Computed values

Co2PtSn (I-4m2) was studied in DFT-r2SCAN, where its energy of formation equals -0.04 eV per atom.

defect stannite zinc indium selenide was studied in r2SCAN+rVV10, where its energy of formation equals -0.74 eV per atom.

Fe11Ti4O20 (C2/c) was studied in r2SCAN+U, where its energy of formation equals -2.13 eV per atom.

Within DFT-r2SCAN, Fe4TlSb12 (Im-3) is found to have an energy of formation of 0.04 eV per atom.

Within DFT-r2SCAN, gallium monoxide (P63/mmc) is found to have an energy of formation of -1.61 eV per atom.

Ba2(AsO4)F (Pnnm) was studied in DFT-r2SCAN, where its energy of formation equals -2.75 eV per atom.

MgSiO2(TeO3) (Pbcn) was studied in r2SCAN+rVV10, where its energy of formation equals -2.32 eV per atom.

YPdSbO5 (Pbam) (no spin) was studied in DFT-r2SCAN, where its energy of formation equals -1.96 eV per atom.

NbMoZn4 (P63mc) was studied in DFT-r2SCAN, where its energy of formation equals -0.17 eV per atom.

ScRh3O6 (P21/c) (no spin) was studied in DFT-r2SCAN, where its energy of formation equals -1.62 eV per atom.

Within DFT-r2SCAN, CaZrSe3 (P21/m) is found to have an energy of formation of -1.85 eV per atom.

BaHfSe3 (Pnma) was studied in r2SCAN+rVV10, where its energy of formation equals -1.94 eV per atom.